Calculated properties

crystal & space group & theory & work of adhesion at the interface with Cu(111) calculated with the r2SCAN functional [J m⁻²] & ratio of work of adhesion to work of cohesion for the interface with Cu(111) (DFT-r2SCAN) \\
\hline
Mg2Rh5AlB2 & P4/mbm & DFT (r2SCAN) & 2.70 & 0.86 \\